Computed values

1. tetragonal ZnCoNb2 in P4/mmm: PET-OMat-S (machine-learned potential) E_f -0.04 eV per atom
2. trigonal Cd4BeMgSe6 in P3m1: r2SCAN E_f -0.83 eV per atom
3. rhombohedral Al3Fe3Si in R-3m: PET-OMat-S (machine-learned potential) E_f -0.33 eV per atom
4. monoclinic HfPbNa2Se4 in P2/m: r2SCAN E_f -1.28 eV per atom
5. Co2Pd2GaSb in P-6m2: PBEsol E_f -0.23 eV per atom
6. tetragonal Zn3RuMg4 in P4/mmm: r2SCAN E_f -0.05 eV per atom
7. CrMn2Co in Fm-3m: HSE06 (remark: doubtful: it includes the strain energy of another functional's geometry) E_f -0.18 eV per atom
8. cubic Cr3As in Pm-3n: r2SCAN E_f 0.11 eV per atom
9. rhombohedral Cd3Sn2S3Se2 in R3m: TPSS (remark: doubtful: it includes the strain energy of another functional's geometry) E_f -0.43 eV per atom
10. trigonal V2WTaS8 in P3m1: HSE06+D3(BJ) E_f -1.13 eV per atom
11. cubic IrTa in Pm-3m: r2SCAN E_f -0.30 eV per atom
12. triclinic RuTeCl in P1: r²SCAN+rVV10 E_f -0.34 eV per atom
13. tetragonal Pd3Ni4 in I4/mmm: PET-OMat-S (machine-learned potential) E_f 0.02 eV per atom
14. orthorhombic AlIn3P2As2 in Cmm2: HSE06 E_f -0.42 eV per atom
15. rhombohedral Hf3S5Se in R3: rev-vdW-DF2 E_f -1.67 eV per atom
16. hexagonal Ni7Fe in P-6m2: PBEsol E_f -0.02 eV per atom
17. cubic In2Sr6O in Fm-3m: MACE-MPA-0 (machine-learned potential) E_f -0.81 eV per atom
18. cubic Pd5La in F-43m: SevenNet-0 (machine-learned potential) E_f -0.58 eV per atom
19. rhombohedral Ni3IrTi4 in R-3m: MACE-MPA-0 (machine-learned potential) E_f -0.51 eV per atom
20. monoclinic MgGeIn2Ga2O8 in Cm: BLYP (remark: doubtful: it includes the strain energy of another functional's geometry) E_f -1.61 eV per atom
21. CoNiAg2Al6 in Amm2: BEEF-vdW (remark: doubtful: it includes the strain energy of another functional's geometry) E_f -0.14 eV per atom
22. SnGe2 in P6222: SCAN E_f 0.35 eV per atom
23. ZrTi2S in Cmcm: vdW-DF-cx E_f -1.09 eV per atom
24. trigonal selenium disulphide in P-3m1: RPA@r²SCAN E_f 0.27 eV per atom